At the BEEF-vdW level, the Mo-Ir compound Mo₃Ir [Pm3̄n] (at 2.5 GPa) shows a mean atomic volume of 15.5 Å^3/atom.
According to r²SCAN, the Zr-Ru-Rh-Zn compound ZrRuRhZn [Pmmm] has a mean atomic volume of 15.2 Å^3/atom.
At the OFR2 level, the Ti-Co-Al compound TiCo₂Al₃ [P4/mmm] shows a near-Fermi-level density of states (DOS, window half-width ≈ 0.4 eV) of 0.580 states/eV per atom.
At the r2SCAN+SOC level, Ag3 At1 Cl2 [Imm2] shows a mean atomic volume of 29.8 Å^3/atom.
At the PBEsol level, Cs₂KAlCl₆ (cesium potassium aluminum chloride) [Fm3̄m] (remark: without LO-TO splitting) shows a highest phonon wavenumber at q = 0 (without LO–TO splitting) of 346 cm^-1.
According to r²SCAN, ordered Cs₀.₂₅Rb₀.₇₅Te [Pm] has a harmonic average of the effective mass of holes over crystal directions of 0.673 m_e, a max. Γ phonon freq. (computed cell) of 167.4 cm^-1 and a mixing energy relative to CsTe and RbTe in the Pbam structure of 4.864 meV atom⁻¹.
At the r²SCAN level, In₂Te (indium telluride) [R3̄m] (at 4 GPa) shows a volumetric strain of -10.70 %.
According to HSE06, ZrFe₅O₃ (zirconium iron oxide) [P31m] has a near-Fermi-level density of states (DOS, window half-width ≈ 0.2 eV) of 0.089 states/eV per atom, a spin polarization near the Fermi level of 52.84 % and a largest local spin magnetic moment μ_spin of 3.358 Bohr magnetons.